Computed values

the H-transfer step from adsorbed H₂O to the Ru(101̄5) surface, H₂O* → OH* + H* was studied in optB88-vdW//rev-vdW-DF2 (remark: the same calculation in rev-vdW-DF2 missed its lab check), where its activation barrier from the adsorbed reactant equals 0.55 eV and its energy of the transition state relative to the gas-phase reactant equals -0.28 eV. the reaction HCOOH* → HCOO* + H* on Cu(111) was studied in RPBE//rev-vdW-DF2 (remark: the reactant is unbound in this method, so this means little), where its activation barrier from the adsorbed reactant equals 0.73 eV. Within rev-vdW-DF2, the bond-breaking step CH₃OH* → CH₂OH* + H* on fluorine-precovered molybdenum (110), 10.7 F nm⁻² (lateral cell area: 1.12 nm²) (remark: this method missed its lab check on clean surfaces' barriers; the layer rearranges into a lower form than its reference; the layer has a lower arrangement that the search missed; the barrier may be too high, as the path starts above the reactants' lowest state; counts from the reactant's rearranged layer; the top may be too high, as its layer is in a higher form than the reactant's) is found to have an activation barrier from the adsorbed reactant of 1.15 eV. the reaction CH3CH* → CH2CH* + H* on Ni/Si-terminated NiSi(111) was studied in r²SCAN+rVV10//rev-vdW-DF2 (remark: the same calculation in rev-vdW-DF2 missed its lab check), where its activation barrier from the adsorbed reactant equals 1.27 eV. MoO(OH)Cl₂* → MoO₂Cl₂* + H* on the Si-terminated (101̄1) surface of hexagonal MoSi₂ was studied in RPBE//rev-vdW-DF2, where its activation barrier from the adsorbed reactant equals 0.72 eV. the reaction HCl* → Cl* + H* on Rh(111) precovered with 7.0 Cl per nm² (1.01 nm² cell) was studied in rev-vdW-DF2 (remark: this method missed its lab check on clean surfaces' barriers), where its activation barrier from the adsorbed reactant equals 0.41 eV and its reverse activation barrier from the separately adsorbed products equals 0.72 eV. the reaction C2H5* → CH3* + CH2* on Co(0001) was studied in optB88-vdW//rev-vdW-DF2 (remark: the same calculation in rev-vdW-DF2 missed its lab check), where its activation barrier from the adsorbed reactant equals 1.03 eV. Within optB88-vdW//rev-vdW-DF2, the decomposition of chemisorbed or physisorbed SiCl₂ to surface-bound SiCl and Cl on Co/Si-terminated CoSi(100) (remark: the same calculation in rev-vdW-DF2 missed its lab check; the saddle has no imaginary mode on a rigid slab) is found to have an activation barrier from the adsorbed reactant of 0.22 eV and an energy of the transition state relative to the gas-phase reactant of -2.07 eV. Within rev-vdW-DF2, COH* → OH* + C* on the Si/Ti-terminated C54-TiSi₂(131) surface (a < b < c) (remark: this method missed its lab check; the surface itself rearranges) is found to have an activation barrier from the adsorbed reactant of 0.32 eV. the formation of Ti* and cyclo[CCHCHCHCH]* from Ti(cyclo[CCHCHCHCH])* on the Al₃Ti(110) surface terminated by Al atoms was studied in optB88-vdW//rev-vdW-DF2 (remark: the same calculation in rev-vdW-DF2 missed its lab check), where its activation barrier from the adsorbed reactant equals 1.95 eV. Within r²SCAN+rVV10//rev-vdW-DF2, OH* → H* + O* on Al-terminated θ-CuAl₂(001) (remark: the same calculation in rev-vdW-DF2 missed its lab check) is found to have an activation barrier from the adsorbed reactant of 0.89 eV. Within optB88-vdW//rev-vdW-DF2, *COOH → *CO₂ + *H on NbSi₂(101̄2) (Si-terminated) (remark: the same calculation in rev-vdW-DF2 missed its lab check) is found to have an activation barrier from the adsorbed reactant of 0.75 eV.